DFT results

- KHfO(AsO₄) in Pna2₁: r²SCAN calculated energy band gap 4.6 eV
- ordered Mg₀.₇₅Zn₁.₂₅PtO₄ in Cm: HSE net magnetic moment μ 0.0 μB/atom
- NaMgZnBeScSe₅ in Pm: r²SCAN net magnetic moment μ 0.0 μB/atom
- TiNb₃Al₈ in P4/mmm: r²SCAN density ρ 4.69 g/cm^3, energy above the lowest-energy combination of other phases 24 meV/atom, energy of cohesion 4.83 eV/atom, density of states at the Fermi level 0.26 per eV per atom
- YB₃O₆ in Pbcn: HSE calculated E_g^dir 7.27 eV
- Mn₃Al₂Si₃O₁₂ in Ia-3d, ion: Cu, by: interstitial, directions: 1: a learned potential (on structures that it relaxed and DFT didn't) ML-potential diffusion barrier for interstitial copper along the most favourable path 1.00 eV
- HgZn11Ga4S16Cl4 in P-4: evGW0 from r²SCAN smallest direct gap from eigenvalue self-consistent GW0 3.56 eV
- ordered Al₂Ge₄.₅Si₀.₅O₁₃ in P1: r²SCAN+rVV10 compression modulus 261 GPa